DFT results

delta-NiIn by r2SCAN => phonon energy at 50% accumulation of the 77 K electrical resistivity 9.7 meV
hexagonal DyAuIn in P-62m by r2SCAN => phonon energy at 50% accumulation of the 77 K electrical resistivity 7.1 meV
NdPdGa in Pnma by r2SCAN => phonon energy at 50% accumulation of the 77 K electrical resistivity 8.8 meV
orthorhombic Y₃MgRh₃Zn₂ in Amm2 by r2SCAN => phonon energy at 50% accumulation of the 77 K electrical resistivity 11 meV
ScNiSi in Pnma by r2SCAN => phonon energy at 50% accumulation of the 77 K electrical resistivity 17 meV
hexagonal Li₄Ba in P6₃/mmc by r2SCAN => phonon energy at 50% accumulation of the 77 K electrical resistivity 6.5 meV
BaMg2GaSi in I4mm by r2SCAN => phonon energy at 50% accumulation of the 77 K electrical resistivity 12 meV
hexagonal YCuSi in P6₃/mmc by r2SCAN => phonon energy at 50% accumulation of the 77 K electrical resistivity 17 meV
Heusler ScPd₂Sn in Fm-3m by r2SCAN => phonon energy at 50% accumulation of the 77 K electrical resistivity 6.6 meV
Y2HfN3 in Immm by PBEsol + spin-orbit coupling => phonon energy at 50% accumulation of the 77 K electrical resistivity 16 meV
Zr3PtCu2Al3 in P-62m by r2SCAN => phonon energy at 50% accumulation of the 77 K electrical resistivity 18 meV
tetragonal Sc₅Ni₄Ga in P4/mmm by r2SCAN => phonon energy at 50% accumulation of the 77 K electrical resistivity 11 meV
Mg5In2 in Ibam by r2SCAN => phonon energy at 50% accumulation of the 77 K electrical resistivity 9.0 meV
C14 Laves phase ZrTc₂ by r2SCAN => phonon energy at 50% accumulation of the 77 K electrical resistivity 13 meV
cubic Pd₃Ga₇ in Im-3m by r2SCAN => phonon energy at 50% accumulation of the 77 K electrical resistivity 9.2 meV
tetragonal BaCuAl₆ in P4/mmm by r2SCAN => phonon energy at 50% accumulation of the 77 K electrical resistivity 14 meV